First-principles data

We ran DFT-HSE06 on CB electrons in fergusonite NdNbO$_{4}$ and found that its absolute Seebeck coefficient S(T = 900 K) at doping level N = 1e+18 cm⁻³ is -771 uV/K, its absolute Seebeck coefficient S(T = 900 K) at doping level N = 1e+19 cm⁻³ is -573 uV/K, its absolute Seebeck coefficient S(T = 900 K) at doping level N = 1e+20 cm⁻³ is -376 uV/K and its absolute Seebeck coefficient S(T = 900 K) at doping level N = 1e+21 cm⁻³ is -190 uV/K.
When p-type transport in M'-LuTaO$_{4}$ (P2/c, monoclinic) is calculated with r2SCAN+SOC, the absolute Seebeck coefficient S(T = 900 K) at doping level N = 1e+18 cm⁻³ is 863 uV/K, the absolute Seebeck coefficient S(T = 900 K) at doping level N = 1e+19 cm⁻³ is 665 uV/K, the absolute Seebeck coefficient S(T = 900 K) at doping level N = 1e+20 cm⁻³ is 467 uV/K and the absolute Seebeck coefficient S(T = 900 K) at doping level N = 1e+21 cm⁻³ is 275 uV/K.
When holes in KPrTe2 (R-3m) is calculated with r2SCAN+SOC, the absolute Seebeck coefficient S(T = 900 K) at doping level N = 1e+18 cm⁻³ is 584 uV/K, the absolute Seebeck coefficient S(T = 900 K) at doping level N = 1e+19 cm⁻³ is 390 uV/K, the absolute Seebeck coefficient S(T = 900 K) at doping level N = 1e+20 cm⁻³ is 211 uV/K and the absolute Seebeck coefficient S(T = 900 K) at doping level N = 1e+21 cm⁻³ is 86 uV/K.
When CB electrons in WC-type NbN is calculated with r2SCAN+SOC (remark: The undoped crystal's own electrons and holes change the coefficient by 10 μV/K or more up to 10²¹ per cm³ at 300 K, up to 10²¹ at 600 K and up to 10²¹ at 900 K, and the second set's often at heavier doping and lower temperature too. Those values, of which some even have their sign reversed, hang on the overlap, and on giving electrons and holes the same relaxation time. r2SCAN can close a real gap. HSE06 gives these bands no gap), the absolute Seebeck coefficient S(T = 900 K) at doping level N = 1e+18 cm⁻³ is 61 uV/K, the absolute Seebeck coefficient S(T = 900 K) at doping level N = 1e+19 cm⁻³ is 60 uV/K, the absolute Seebeck coefficient S(T = 900 K) at doping level N = 1e+20 cm⁻³ is 54 uV/K and the absolute Seebeck coefficient S(T = 900 K) at doping level N = 1e+21 cm⁻³ is -26 uV/K.
When p-type transport in tetragonal Cu$_{2}$CdO$_{4}$ (I4$_{1}$/amd, tetragonal) is calculated with r2SCAN+SOC (remark: The undoped crystal's own electrons and holes change the coefficient by 10 μV/K or more up to 10¹⁹ per cm³ at 600 K and up to 10²⁰ at 900 K, and the second set's often at heavier doping and lower temperature too. Those values, of which some even have their sign reversed, hang on the gap, and on giving electrons and holes the same relaxation time. r2SCAN usually makes a gap too narrow. HSE06 gives these bands a gap of 2.40 eV), the absolute Seebeck coefficient S(T = 900 K) at doping level N = 1e+18 cm⁻³ is -262 uV/K, the absolute Seebeck coefficient S(T = 900 K) at doping level N = 1e+19 cm⁻³ is -74 uV/K, the absolute Seebeck coefficient S(T = 900 K) at doping level N = 1e+20 cm⁻³ is 450 uV/K and the absolute Seebeck coefficient S(T = 900 K) at doping level N = 1e+21 cm⁻³ is 299 uV/K.
We ran HSE06+SOC on p-type transport in monoclinic RhTeCl (C2/m, monoclinic) and found that its absolute Seebeck coefficient S(T = 900 K) at doping level N = 1e+18 cm⁻³ is 776 uV/K, its absolute Seebeck coefficient S(T = 900 K) at doping level N = 1e+19 cm⁻³ is 580 uV/K, its absolute Seebeck coefficient S(T = 900 K) at doping level N = 1e+20 cm⁻³ is 383 uV/K and its absolute Seebeck coefficient S(T = 900 K) at doping level N = 1e+21 cm⁻³ is 194 uV/K.
We ran HSE06+SOC on CB electrons in orthorhombic Pb(OH)I (Pnma, orthorhombic) and found that its absolute Seebeck coefficient S(T = 900 K) at doping level N = 1e+18 cm⁻³ is -723 uV/K, its absolute Seebeck coefficient S(T = 900 K) at doping level N = 1e+19 cm⁻³ is -525 uV/K, its absolute Seebeck coefficient S(T = 900 K) at doping level N = 1e+20 cm⁻³ is -328 uV/K and its absolute Seebeck coefficient S(T = 900 K) at doping level N = 1e+21 cm⁻³ is -137 uV/K.
We ran r2SCAN+SOC on CB electrons in tetragonal ordered Ge$_{0.5}$Si$_{0.5}$S$_{2}$ (I$\bar{4}$, tetragonal) and found that its absolute Seebeck coefficient S(T = 900 K) at doping level N = 1e+18 cm⁻³ is -661 uV/K, its absolute Seebeck coefficient S(T = 900 K) at doping level N = 1e+19 cm⁻³ is -463 uV/K, its absolute Seebeck coefficient S(T = 900 K) at doping level N = 1e+20 cm⁻³ is -271 uV/K and its absolute Seebeck coefficient S(T = 900 K) at doping level N = 1e+21 cm⁻³ is -118 uV/K.
When CB electrons in rhombohedral La$_{6}$UO$_{12}$ (R$\bar{3}$, rhombohedral) is calculated with HSE06+SOC (remark: The electrons are so heavy that they may hop rather than move in bands, which the calculation assumes), the absolute Seebeck coefficient S(T = 900 K) at doping level N = 1e+18 cm⁻³ is -752 uV/K, the absolute Seebeck coefficient S(T = 900 K) at doping level N = 1e+19 cm⁻³ is -553 uV/K, the absolute Seebeck coefficient S(T = 900 K) at doping level N = 1e+20 cm⁻³ is -354 uV/K and the absolute Seebeck coefficient S(T = 900 K) at doping level N = 1e+21 cm⁻³ is -142 uV/K.
We ran HSE06+SOC on p-type transport in trigonal Ag$_{2}$Sc$_{2}$HfS$_{6}$ (P$\bar{3}$1m, trigonal) and found that its absolute Seebeck coefficient S(T = 900 K) at doping level N = 1e+18 cm⁻³ is 731 uV/K, its absolute Seebeck coefficient S(T = 900 K) at doping level N = 1e+19 cm⁻³ is 533 uV/K, its absolute Seebeck coefficient S(T = 900 K) at doping level N = 1e+20 cm⁻³ is 336 uV/K and its absolute Seebeck coefficient S(T = 900 K) at doping level N = 1e+21 cm⁻³ is 143 uV/K.
We ran r2SCAN+SOC on CB electrons in tetragonal NH$_{4}$GaF$_{4}$ (I4/mcm, tetragonal) and found that its absolute Seebeck coefficient S(T = 900 K) at doping level N = 1e+18 cm⁻³ is -553 uV/K, its absolute Seebeck coefficient S(T = 900 K) at doping level N = 1e+19 cm⁻³ is -356 uV/K and its absolute Seebeck coefficient S(T = 900 K) at doping level N = 1e+20 cm⁻³ is -171 uV/K.
We ran r2SCAN+SOC on p-type transport in tetragonal GaNbO$_{4}$ (I$\bar{4}$, tetragonal) (remark: The holes are so heavy that they may hop rather than move in bands, which the calculation assumes) and found that its absolute Seebeck coefficient S(T = 900 K) at doping level N = 1e+18 cm⁻³ is 905 uV/K, its absolute Seebeck coefficient S(T = 900 K) at doping level N = 1e+19 cm⁻³ is 707 uV/K, its absolute Seebeck coefficient S(T = 900 K) at doping level N = 1e+20 cm⁻³ is 508 uV/K and its absolute Seebeck coefficient S(T = 900 K) at doping level N = 1e+21 cm⁻³ is 309 uV/K.
We ran HSE06+SOC on p-type transport in tetragonal ZrO$_{2}$ and found that its absolute Seebeck coefficient S(T = 900 K) at doping level N = 1e+18 cm⁻³ is 904 uV/K, its absolute Seebeck coefficient S(T = 900 K) at doping level N = 1e+19 cm⁻³ is 706 uV/K, its absolute Seebeck coefficient S(T = 900 K) at doping level N = 1e+20 cm⁻³ is 507 uV/K and its absolute Seebeck coefficient S(T = 900 K) at doping level N = 1e+21 cm⁻³ is 311 uV/K.
We ran r2SCAN+SOC on p-type transport in monoclinic SrBiO$_{3}$ (C2/c, monoclinic) (remark: The undoped crystal's own electrons and holes change the coefficient by 10 μV/K or more up to 10¹⁸ per cm³ at 600 K and up to 10¹⁹ at 900 K, and the second set's often at heavier doping and lower temperature too. Those values, of which some even have their sign reversed, hang on the gap, and on giving electrons and holes the same relaxation time. r2SCAN usually makes a gap too narrow. HSE06 gives these bands a gap of 1.29 eV) and found that its absolute Seebeck coefficient S(T = 900 K) at doping level N = 1e+18 cm⁻³ is -45 uV/K, its absolute Seebeck coefficient S(T = 900 K) at doping level N = 1e+19 cm⁻³ is 499 uV/K, its absolute Seebeck coefficient S(T = 900 K) at doping level N = 1e+20 cm⁻³ is 358 uV/K and its absolute Seebeck coefficient S(T = 900 K) at doping level N = 1e+21 cm⁻³ is 158 uV/K.
We ran r2SCAN+SOC on electrons in Zn2AlO2N (Cmc21) and found that its absolute Seebeck coefficient S(T = 900 K) at doping level N = 1e+18 cm⁻³ is -474 uV/K, its absolute Seebeck coefficient S(T = 900 K) at doping level N = 1e+19 cm⁻³ is -280 uV/K and its absolute Seebeck coefficient S(T = 900 K) at doping level N = 1e+20 cm⁻³ is -113 uV/K.
We ran HSE06+SOC on CB electrons in orthorhombic TlClO$_{4}$ (Pnma, orthorhombic) and found that its absolute Seebeck coefficient S(T = 900 K) at doping level N = 1e+18 cm⁻³ is -713 uV/K, its absolute Seebeck coefficient S(T = 900 K) at doping level N = 1e+19 cm⁻³ is -515 uV/K, its absolute Seebeck coefficient S(T = 900 K) at doping level N = 1e+20 cm⁻³ is -319 uV/K and its absolute Seebeck coefficient S(T = 900 K) at doping level N = 1e+21 cm⁻³ is -136 uV/K.